InScS3 (Cmc2_1, No. 36), S vacancy, site at 0 0.27 0.27, multiplicity 4, Wyckoff letter a / r²SCAN+rVV10 with HSE06 band edges (remark: further charges may be stable) / (2+/0) thermodynamic transition level above the valence band edge 1.28 eV / (2+/0) thermodynamic transition level below the conduction band edge 1.39 eV
orthorhombic CaTiO3 (Pnma), interstitial O, in the growth that favours it most / r²SCAN with HSE06 band edges (remark: By its imaginary polar vibration the perfect crystal would distort at 0 K, and these numbers are for the undistorted form) / formation energy with the Fermi level at midgap 2.87 eV
ordered Mg0.5Hg0.5O (R-3m, No. 166), Li-for-Hg substitution, equilibrated with the crystal's decomposition phases / r²SCAN with HSE06 band edges (remark: further charges may be stable) / formation energy with the Fermi level at midgap 2.25 eV
NbCoO4 (010) (C2/m, No. 12), outermost layer NbCoO4, subsurface NbCoO4 / r²SCAN+U / filled surface-state position with respect to the VB maximum 0.62 eV / empty surface state depth below E_C 0.18 eV / tensile surface stress τ averaged over in-plane directions 1.4 N/m
Pt4Ca3Si4 (011) (Immm, No. 71), outermost layer Ca, subsurface Ca and Pt and, on the other side, outermost layer Ca, subsurface Pt / r2SCAN meta-GGA / γ_avg 1.09 J m-2 / mean tensile surface stress τ (in-plane average) 1.0 N/m
Ba3ScCO3F7 (010) (Cmcm, No. 63), outermost layer half a plane of F, subsurface C, from the bulk band edges / HSE06 hybrid DFT / CBM depth below vacuum 1.76 eV
CuZrSiP (P4/nmm, No. 129), isolated Ca impurity / r2SCAN meta-GGA (remark: it replaces Zr; with a chemical potential of -2.56 eV for the replaced atom) / heat of solution with respect to the pure elemental solute -1.06 eV
HgGa4As4Se (R3m), As vacancy, site 3a at 0 0 0.05 / r²SCAN+rVV10 with HSE06 band edges (remark: further charges may be stable) / no-phonon line energy for hole trapping by the defect in charge state -1 0.57 eV / relaxation energy E_rel (hole capture, initial charge -1) 0.29 eV / mean phonon energy E_ph for capture of a hole by the -1 charge state 19 meV / lower bound on the HR factor for hole capture at charge -1 14.8 / classical barrier for nonradiative hole capture in charge state -1 0.07 eV
Ag2MgSnSe4 (I-4), (001) surface, ending in half a plane of AgMg over 2 Se / r²SCAN+rVV10 / γ_avg 0.51 J m-2 / filled surface-state position with respect to the VB maximum 0.30 eV / mean tensile surface stress τ (in-plane average) 0.2 N/m
garnet YAG, vacancy-mediated N diffusion on the O sublattice, charge state +1 / RPA+ on HSE06's orbitals (remark: this method missed its lab check) / E_mig for diffusion in three dimensions 1.55 eV
Ni5Ge3 (C2/c, No. 15) / r2SCAN meta-GGA / heat of formation -0.27 eV/atom
BaTeSe3 (100) (Pnma, No. 62), outermost layer Te, subsurface 3 Se, from the bulk band edges / r²SCAN+rVV10 / CBM depth below vacuum 3.35 eV
modified spinel magnesium orthosilicate, O vacancy, 4e site (0, 0.25, 0.78) / r²SCAN with HSE06 band edges (remark: further charges may be stable) / (2+/+) thermodynamic transition level above the valence band edge 2.76 eV / (2+/+) thermodynamic transition level below the conduction band edge 3.87 eV / (+/0) thermodynamic transition level above the valence band edge 4.28 eV / (+/0) thermodynamic transition level below the conduction band edge 2.35 eV
Ga2MgSiN4 (I-42m, No. 121), Mg vacancy, optimal growth conditions for forming the defect / r²SCAN with HSE06 band edges (remark: further charges may be stable) / energy of formation for net charge +4 with the electron chemical potential at the VBM 4.32 eV / energy of formation for net charge +3 with the electron chemical potential at the VBM 4.55 eV / energy of formation for net charge +1 with the electron chemical potential at the VBM 3.77 eV / energy of formation for net charge 0 with the electron chemical potential at the VBM 4.83 eV / energy of formation for net charge -1 with the electron chemical potential at the VBM 6.29 eV / energy of formation for net charge -2 with the electron chemical potential at the VBM 8.36 eV
barium telluride (P6_3/mmc, No. 194), Ba vacancy / r²SCAN+rVV10 with HSE06 band edges / zero-phonon line (ZPL) for electron capture at q = -1 1.43 eV / relaxation energy for electron capture in charge state -1 0.26 eV / avg. phonon energy (e⁻ capture at q = -1) 14 meV / Huang–Rhys factor (lower bound) for electron capture in the -1 charge state 19.4 / classical barrier for nonradiative electron capture in the -1 charge state 1.29 eV / luminescence peak if a centre of charge -1 captures an electron radiatively 1.17 eV
Pt2LuSi (Pnma, No. 62), isolated As impurity / r2SCAN meta-GGA (remark: it replaces Si; with a chemical potential of -1.17 eV for the replaced atom) / heat of solution with respect to the pure elemental solute -0.26 eV
MoBiO4F (001) (C2/m, No. 12), outermost layer O, subsurface Mo / r2SCAN meta-GGA / outward relaxation of surface O atoms relative to the slab center -0.24 Å
Tm2(C2O4)3·6H2O (P-1), (112) surface, ending in 2 O over H / r²SCAN+rVV10 / surface energy γ 0.47 J m-2
β-lithium phosphate, Li vacancy, Wyckoff 2a (0, 0.16, 0), at the chemical potential limit that most favors the defect / r²SCAN with HSE06 band edges (remark: further charges may be stable) / formation energy with the Fermi level at midgap -0.48 eV
FeBi2O6 (001) (P4_2/mnm, No. 136), outermost layer BiO2, subsurface BiO2 / r2SCAN meta-GGA / work function φ 5.66 eV
Ga2Na2GeO6 (C2/m, No. 12), Na-on-Ga antisite defect / r²SCAN with HSE06 band edges (remark: further charges may be stable) / (-/2-) thermodynamic transition level above the valence band edge 2.39 eV / (-/2-) thermodynamic transition level below the conduction band edge 2.76 eV
AgCu4Zr (111) (F-43m, No. 216), outermost layer Zr, subsurface Cu / r2SCAN meta-GGA / work function φ 3.93 eV
Y2MoO6 (P42/mnm), (110) surface, ending in O over 2 O, from the bulk band edges / HSE06 hybrid DFT / CBM depth below vacuum 4.29 eV
monoclinic zirconia, complex formed by a Mg-for-Zr substitution and a N-for-O substitution / HSE06 hybrid DFT / metastable (4+/3+) thermodynamic transition level above the valence band edge 0.37 eV / metastable (4+/3+) thermodynamic transition level below the conduction band edge 4.84 eV / metastable (0/-) thermodynamic transition level above the valence band edge 2.60 eV / metastable (0/-) thermodynamic transition level below the conduction band edge 2.61 eV / metastable (-/2-) thermodynamic transition level above the valence band edge 2.61 eV / metastable (-/2-) thermodynamic transition level below the conduction band edge 2.59 eV
antimony thiophosphate (P-1, No. 2), H in an interstitial position / r²SCAN+rVV10 with HSE06 band edges / zero-phonon line (ZPL) for electron capture at q = 0 1.52 eV / relaxation energy for electron capture in charge state 0 0.75 eV / avg. phonon energy (e⁻ capture at q = 0) 32 meV / Huang–Rhys factor (lower bound) for electron capture in the 0 charge state 23.3 / classical barrier for nonradiative electron capture in the 0 charge state 0.20 eV / luminescence peak if a centre of charge 0 captures an electron radiatively 0.77 eV
PaRbS3 (Pm-3m, No. 221), H in an interstitial position, optimal growth conditions for forming the defect / r²SCAN+rVV10 with HSE06 band edges / energy of formation for net charge +1 with the electron chemical potential at the VBM 0.18 eV / energy of formation for net charge 0 with the electron chemical potential at the VBM 1.79 eV / energy of formation for net charge -1 with the electron chemical potential at the VBM 3.43 eV
Sr3Al2As4 (C2/c), La on Sr's site, site 4e at 0 0.1 0.25, in the growth that favours it most / r²SCAN+rVV10 with HSE06 band edges / formation energy with the Fermi level at midgap 0.46 eV
zircon-type ZrSiO4, Cl-for-O substitution / r²SCAN with HSE06 band edges / (+/-) thermodynamic transition level above the valence band edge 5.00 eV / (+/-) thermodynamic transition level below the conduction band edge 1.45 eV
ZrSe1.875S1.125 (P2_1/m, No. 11), random substitutional alloy / HSE06 hybrid DFT / E_g to the CB edge at the BZ-boundary k-point (0.5, 0, −0.5) 1.51 eV / E_g to the CB edge at the BZ-boundary k-point (0, 0, 0.5) 1.52 eV
Al4SiO8 (C2/m, No. 12), N-for-O substitution, 4i position, fractional coordinates 0.36, 0, 0.54 / r²SCAN with HSE06 band edges / emission bandwidth at 300 K for electron capture by a center of charge 0 0.89 eV
CuCaSrGeSi2 (001) (Fmmm, No. 69), outermost layer half a plane of Ca, subsurface Ge / r2SCAN meta-GGA / work function φ 2.76 eV
Sn8Co2Sr (001) (Cccm, No. 66), outermost layer half a plane of Sr2Sn2, subsurface Sn / r2SCAN meta-GGA / outward relaxation of surface Sr atoms relative to the slab center -0.51 Å / outward relaxation of surface Sn atoms relative to the slab center -0.57 Å